Simulation summary

Within r²SCAN, trigonal Sn$_4$Si$_3$C (space group P3m1) ((0001) biaxial strain, ε = +1.5%) is found to have a lowest optical phonon at the zone centre (negative if imaginary) of 47.15 cm⁻¹.

tetragonal Cs$_2$SnCl$_5$I (space group I4mm) was studied in N12, where its lowest optical phonon at the zone centre (negative if imaginary) equals -46.71 cm⁻¹, its mean electronic relative permittivity equals 2.824 and its long-wavelength refractive index (mean over directions) equals 1.680.